Simulation summary

[ωB97X-D3(BJ)] exchange reaction RhCl₃(g) + SiH₂Cl₂(g) → RhHCl₂(g) + SiHCl₃(g) (remark: a ground state's spin is unsure): transition-state entropy at 298 K and 1 bar (relative to the separated reactants, triplet path) = -164.4 J/(mol K), zero-point contribution to the transition-state enthalpy (relative to the separated reactants, triplet path) = 1.2 kJ/mol
[ωB97X-D3(BJ)] exchange reaction RhCl₃(g) + In(CH₃)₃(g) → Rh(CH₃)Cl₂(g) + In(CH₃)₂Cl(g) (remark: a ground state's spin is unsure): relative entropy of the transition state with respect to the separated reactants at 298 K and 1 bar, singlet pathway = -199.4 J/(mol K), zero-point contribution to the transition-state enthalpy relative to the separated reactants, singlet path = 9.3 kJ/mol